{"formula": "SrY2O4(001)/BaSnO3(110) stack", "xc": "r²SCAN+rVV10", "interfacial work of separation [J/m^2]": 1.75, "shortest nearest-neighbor distance across the interface [angstrom]": 2.04, "dipole-induced potential shift at the interface [eV]": -0.480}
{"formula": "Ir(111)/KBr(001) (rock salt structure)", "xc": "r²SCAN+rVV10 with HSE06 band edges", "Schottky barrier height for electrons [eV]": 2.93}